DFT results

amorphous oxide of In and Ga in the atomic ratio 1:2, O atom (bonded to 2 In and 1 Ga; 2.85 Å from the defect) at an O vacancy holding one H (charge -1; as H on metal; the missing O was bonded to 2 In and 1 Ga; nearest metals In at 1.9 Å, In at 1.9 Å, Ga at 1.9 Å, In at 3.3 Å and Ga at 3.5 Å) | HSE06 on r²SCAN geometries (remark: such values missed their lab check; a learned potential made the glass; metals trap two of the electrons, and in HSE06 such forms are almost never as stable as charge +1) | ¹⁷O QCC (C_Q) 6.18 MHz
amorphous In-Ga-Zn-O (In:Ga:Zn = 1:4:1), O atom (bonded to 3 Ga; 3.76 Å from the defect) at an O vacancy holding two H (charge 0; as two H on metals; the missing O was bonded to 1 In, 1 Ga and 2 Zn; nearest metals Zn at 1.9 Å, Zn at 2.0 Å, In at 2.2 Å, Ga at 2.3 Å and Ga at 3.6 Å) | HSE06 on r²SCAN geometries (remark: such values missed their lab check; a learned potential made the glass; includes a lasting rearrangement of the glass) | ¹⁷O QCC (C_Q) 6.15 MHz
amorphous Ga-Zn oxide (Ga:Zn = 5:1), O atom (bonded to 3 Ga; 2.52 Å from the defect) at an O vacancy (charge +2; the missing O was bonded to 3 Ga; nearest metals Ga at 2.0 Å, Ga at 2.1 Å, Ga at 2.7 Å, Ga at 2.9 Å and Ga at 3.3 Å) | LAK on r²SCAN geometries (remark: such values missed their lab check; a learned potential made the glass; includes a lasting rearrangement of the glass) | ¹⁷O QCC (C_Q) 4.94 MHz
amorphous oxide of Ga and Zn in the atomic ratio 1:2, O atom (bonded to 2 Ga and 2 Zn; 2.98 Å from the defect) at an O vacancy holding one H (charge +1; as H on metal; the missing O was bonded to 2 Ga and 1 Zn; nearest metals Zn at 1.9 Å, Ga at 2.0 Å, Ga at 2.4 Å, Zn at 3.2 Å and Ga at 3.3 Å) | HSE06 on r²SCAN geometries (remark: such values missed their lab check; a learned potential made the glass; the sign means little, as η is near 1) | ¹⁷O QCC (C_Q) 2.52 MHz